Computed values

| Crystal | System | Functional | Remark | Result |
|---|---|---|---|---|
| interstitial H near the a-SiO2/a-InGaZnO4 interface (model 2) | site in a-SiO2 at 1.5 Å from interface no. 1, coordinated by 1 O in the +1 state and by 1 O in the -1 state | r2SCAN | one site in one model; one charge is only metastable; includes a wider rearrangement of the stack; the H stays a proton, with its electrons on the stack's own atoms; the same calculation in HSE06 missed its lab check | trap energy ET − EV for the 0/-1 transition, with respect to the a-InGaZnO4 valence band 1.86 eV |
| V_O with added N near the a-Al2O3/a-InGaZnO4 interface | depth in a-InGaZnO4 = 1.5 Å, relative to interface 1 | HSE06 | one site in one model; a metastable level; the glass itself may hold the carrier; this method missed its lab check | trap energy ET − EV for the +1/0 transition, with respect to the a-InGaZnO4 valence band 2.37 eV |